First-principles data

HSE06 ΔSCF on r2SCAN geometries gives a hydrogen interstitial adjacent to a fluorine-for-oxygen substitution in alpha-Al2O3 in R-3c (charge -2, atom: F with 2 Al at 1.71 to 1.83 Å and 1 O at 2.22 Å, part of the defect) (remark: such values missed their lab check, which had only other elements) a F 1s core-level shift with respect to F_O in the +1 charge state of -3.51 eV.

PBEsol ΔSCF on r2SCAN+rVV10 geometries predicts that an F atom (bonded to Mo; one of 5 alike) of intact adsorbed MoF6 on OH-terminated amorphous HfO2 (6.7 OH nm⁻²) (at a coverage of 0.84/nm²) (remark: not checked against measurements; one small patch, and a learned potential made the glass; partly dissociated, with a bond stretched by over 18%; a bond of the surface opens) has an EB(F 1s) − EB(F 1s, F bonded to Mo in MoF6 gas) of -3.80 eV.